formula & space group & theory & result \\
\hline
Cs3KPb2F9 & No. 164 & r²SCAN & computed bandgap 0.0 eV \\
Zr4ZnSi & No. 124 & r²SCAN & L* 79; CIELAB red-green coordinate a* 1; CIE 1976 b* coordinate 5; CIELAB chroma C* 5 \\
W2NiIr & No. 25 & r²SCAN & density of states at the Fermi energy 0.61 per eV per atom \\
Ca2NiIn3 & No. 25 & r²SCAN & (ρλ)_max (worst transport axis) 23.7 ×10⁻¹⁶ Ω m² \\
Sc3CuGa3Ge2 & P-62m & r²SCAN & Sc 3d orbital occupancy per atom 1.9; normalized first moment of the occupied Sc 3d projected density of states about EF -2.24 eV; Cu 3d orbital occupancy per atom 9.7; normalized first moment of the occupied Cu 3d projected density of states about EF -4.01 eV; Ga 4s orbital occupancy per atom 1.1; normalized first moment of the occupied Ga 4s projected density of states about EF -7.04 eV \\
SrCa2IrO5 & Immm & r²SCAN & average QTAIM atomic volume of Sr 17.5 Å³; average QTAIM atomic volume of Ca 11.7 Å³; average QTAIM atomic volume of Ir 11.5 Å³; average QTAIM atomic volume of O 13.8 Å³ \\
Mn3CoP4 & No. 6 & r²SCAN & Drude plasma frequency 1.90 eV; rms electron group velocity at EF 2.81 ×10⁵ m/s; product of resistivity and mean free path 41.3 ×10⁻¹⁶ Ω m²; minimum plasma frequency 0.85 eV; maximum plasma energy ħω_p 2.83 eV; product of resistivity and electron mean free path along the most favourable axis 19.7 ×10⁻¹⁶ Ω m² \\
RbB3O5 & No. 19 & r²SCAN & hole effective mass along c 8.2 m₀; m*h,b 9.8 m₀; hole eff. mass (a direction) 26 m₀ \\
Rb2SiCl5F & No. 107 & r2SCAN+rVV10 & effective mass of holes in the a–b plane 1.2 m₀ \\
NaPuBr4 & C2/m & r2SCAN+rVV10 shifted to the HSE06 gap & n (λ = 589 nm, E at 16° to a) 1.74; refractive index along the b axis at 589 nm 1.80; n at 589 nm along the indicatrix axis 26° from the crystallographic c axis 1.82 \\
La2Rh4InSn3 & No. 115 & r²SCAN & ε2^inter(0.5 eV) 70; ε2^inter(0.75 eV) 50; ε2^inter(1 eV) 30; ε2^inter(1.25 eV) 20; ε2^inter(1.5 eV) 14; ε2^inter(2 eV) 15 \\
Rh3InSnS2 & No. 166 & r²SCAN & L* 74; CIELAB red-green coordinate a* 7; CIE 1976 b* coordinate 7; CIELAB chroma C* 10 \\